Calculated properties

LDA predicts that CoBiS (Pmn21) has a volume of 17.4 Å³/atom. r2SCAN gives GeSb2S4 (R-3m) (remark: doubtful) a hole mass (harmonic mean over directions) of 0.606 m_e. mBEEF gives Sr2ZnPbS4 (P2/m) a mean electron effective mass of 0.56 m_e. r2SCAN gives RbCl2F (P4/mmm) (remark: doubtful) a hole mass (harmonic mean over directions) of 2.369 m_e. PBEsol predicts that HfTaGaC (P-3m1) has a density of states within about 0.2 eV of the Fermi level of 0.283 states/eV per atom, a shear modulus (Hill average) of 120.4 GPa, a Young's modulus (Hill average) of 294.6 GPa, an elastic constant C11 of 338.6 GPa, an elastic constant C12 of 92.49 GPa and an elastic constant C13 of 109.8 GPa. PET-OMat-S (machine-learned potential) gives In2Ga4P3Sb3 (P3m1) (remark: without LO-TO splitting) a highest zone-center phonon frequency of 335 cm-1. r2SCAN gives HgZn3S4 (P3m1) a lattice constant a of 3.879 Å, a lattice constant c of 12.92 Å, a density of 5.180 g/cm³ and a mean distance to the nearest neighbour of 2.355 Å. LDA gives Cu2GaSi (P4/mmm) a density of states within about 0.2 eV of the Fermi level of 0.323 states/eV per atom. TPSSh gives K2BaTa2O7 (I4/mmm) (at 8 GPa) a theoretical smallest direct gap of 3.388 eV. MACE-MPA-0 (machine-learned potential) gives NaRbO2 (Imm2) a volume of 20.5 Å³/atom. SevenNet-l3i5 (machine-learned potential) gives LuHfN (P-6m2) a shear modulus (Hill average) of 28.79 GPa, a Young's modulus (Hill average) of 79.36 GPa, an elastic constant C11 of 202.6 GPa, an elastic constant C12 of 117.6 GPa, an elastic constant C13 of 65.27 GPa and an elastic constant C33 of 128.4 GPa. PET-OMat-S (machine-learned potential) predicts that AlVCl6 (R-3) has a transverse speed of sound in a polycrystal of 3.203 km/s and an elastic Debye temperature of 377.1 K.